First-principles data

Within r2SCAN meta-GGA, monoclinic CdZn3S3Te (Cm, no. 8) (-1.5% uniaxial strain along [100]) is found to have a computed band gap of 0.79 eV. rhombohedral BaPdCdGa (R3m, no. 160) (+1% uniaxial strain along [0001]) was studied in r2SCAN meta-GGA, where its lattice constant a equals 4.539 Å, its lattice constant c equals 17.91 Å, its density equals 6.640 g/cm³, its mean distance to the nearest neighbour equals 2.881 Å, its shortest distance from Cd to its first shell of neighbours equals 2.820 Å and its longest distance from Cd to its first shell of neighbours equals 2.827 Å. Ta2Nb2CN (P3m1) (-2% biaxial strain in the (0001) plane) was studied in r2SCAN meta-GGA, where its lowest optical phonon at the zone centre (negative if imaginary) equals 75.19 cm⁻¹. Within HISS, tetragonal diiron boride is found to have a computed band gap of 0.00 eV. When it is measured, the band gap is 0 eV (a metal, no gap). Within PBEsol on HSE06 bands with spin–orbit coupling, Sr2AgAs (Fm-3m) is found to have an electron mobility at 300 K (mean over directions) of 442.3 cm²/(V s) and a hole mobility at 300 K (mean over directions) of 708.0 cm²/(V s). Within HSE06 hybrid DFT, SrCaYAgSe4 (P2/m) is found to have a computed band gap of 1.80 eV. hexagonal LiSr2CuSb2 (P-6m2, no. 187) was studied in DFT-LDA (remark: doubtful: it includes the strain energy of another functional's geometry), where its formation energy equals -0.83 eV per atom. Within HSE06 hybrid DFT, Sc3NiGa3Ge2 (P-62m) is found to have a computed band gap of 0.00 eV. cubic Sc6Al2CN (Fm-3m, no. 225) was studied in HSE06 hybrid DFT (remark: doubtful: it includes the strain energy of another functional's geometry), where its formation energy equals -0.98 eV per atom. Within DFT (PBEsol), Mg2CdO3 (P-3m1) (at 6 GPa) (remark: doubtful) is found to have a lattice thermal conductivity along the c axis at 300 K of 9.534 W/(m K). Within SevenNet-0 (machine-learned potential), orthorhombic RuPtO4 (Cmmm, no. 65) is found to have a lowest optical phonon at the zone centre (negative if imaginary) of 109.9 cm⁻¹. triclinic Cd2Hg4TeS3Se2 (P1, no. 1) was studied in DFT (PBEsol), where its volume equals 27.7 Å³ per atom.